| Compound | Case | Method | Remark | Result |
|---|---|---|---|---|
| a-SiO2 (4.1 OH/nm²) | reaction [C4H7O2]* + MoO2Cl2 → Cl* + [C4H7O2]MoO2Cl at a full inhibitor layer of butanoic acid (bound by nPrCOOH + OH* → C4H7O2* + H2O; 3.4 per nm²), 1.45 nm² surface unit cell, gas-phase pressure of 10 Pa | transition-state theory on r²SCAN+rVV10 | not checked against measurements; one patch of a glass that a learned potential made; the slab has a lower form; with estimated vibrations | log10 of the net rate per site in s⁻¹, ignoring competing reactions (250 °C) -11.7; log10 of the net rate per site in s⁻¹, ignoring competing reactions (400 °C) -9.3; log10 of the net rate per site in s⁻¹, ignoring competing reactions (550 °C) -7.7 |
| bare W(110) | reaction Hf(NMe2)4 → C8H23HfN4* + H* (by C-H scission; Hf(NMe2)4 = tetrakis(dimethylamido)hafnium) at a full inhibitor layer of trimethoxy(phenyl)silane (bound by SiPh(OMe)3 → SiC9H13O3* + ½ H2; 1.3 per nm²), less one molecule per cell,, 1.48 nm² cell, gas at 10 Pa | transition-state theory on rev-vdW-DF2//r²SCAN+rVV10 | not checked against measurements; with estimated vibrations | log10 of the net rate per site in s⁻¹, ignoring competing reactions (150 °C) 4.1; log10 of the net rate per site in s⁻¹, ignoring competing reactions (250 °C) 4.1; log10 of the net rate per site in s⁻¹, ignoring competing reactions (350 °C) 4.0 |
| clean Cu(111) surface | reaction [C6H6N]* + RuCp2 → C5H5* + [C6H6N]Ru(C5H5) (RuCp2 = bis(cyclopentadienyl)ruthenium) at a full inhibitor layer of aniline (bound by aniline → C6H6N* + ½ H2; 5.4 per nm²), 1.48 nm² surface unit cell, gas-phase pressure of 10 Pa | transition-state theory on optB88-vdW//r²SCAN+rVV10 | not checked against measurements; a higher saddle may lie on the way; a surface atom is drawn up, over an unknown barrier; an inhibitor lifts off the surface, over an unknown barrier; from a constrained structure, not a true saddle; includes a rearrangement of the surface; the products lie above the transition state; the top may be a constrained point on the way into the layer; with estimated vibrations | log10 of the net rate per site in s⁻¹, ignoring competing reactions (150 °C) -33.8; log10 of the net rate per site in s⁻¹, ignoring competing reactions (250 °C) -26.4; log10 of the net rate per site in s⁻¹, ignoring competing reactions (350 °C) -21.5 |
| amorphous Si3N4 with 4.3 NH2 and 4.3 NH per nm², carrying the product of N-H* + Ru(EtCp)(dmpd) → N-Ru(EtCp)* + Hdmpd | reaction Ru(EtCp)* + H2 → RuH(EtCp)* + H* (with that H on an atom that held the fragment), 1.16 nm² surface unit cell, gas-phase pressure of 10 Pa | transition-state theory on HSE06-D3(BJ)//r²SCAN+rVV10 | not checked against measurements; a higher saddle may lie on the way; an unconfirmed saddle; from a constrained structure, not a true saddle; includes a rearrangement of the surface; its edge-sharing tetrahedra may be unusually reactive; one patch of a glass that a learned potential made; the precursor's own reaction is doubtful; the product can fall back, so it assumes a further step that takes 1 s; the reference surface relaxed to a lower form; the slab has a lower form | log10 of the net rate per site in s⁻¹, ignoring competing reactions (150 °C) -7.9; log10 of the net rate per site in s⁻¹, ignoring competing reactions (250 °C) -8.4; log10 of the net rate per site in s⁻¹, ignoring competing reactions (350 °C) -8.8; log10 of the net rate per site in s⁻¹, ignoring competing reactions (450 °C) -9.1 |